Computed values

Formula; Symmetry; Functional; Remark; ΔHf [eV/atom]
K2Li2SnTe4; Fmm2; LDA; doubtful: it includes the strain energy of another functional's geometry; -0.8